a mean-field microkinetic model on RPBE//rev-vdW-DF2 (worse than guessing on published processes) run on thermal ALD of Rh on Rh(211) from Rh(CH2CHCHCH2)Cp, then N2H4, doses: 10 Pa for 2 s then 100 Pa for 10 s, with 5 s purges (remark: this model missed its lab check; every site acts as a step edge in the model; the precursor already loosens a ligand as it lands; the model has no sink for the precursor's carbon, so any that stays limits growth; no growth of Rh, with solid C favoured; that may be false, as this functional puts deposition too far uphill; not yet steady) finished: net Rh loading per cycle at T = 200 °C = 0.0061 atoms/nm²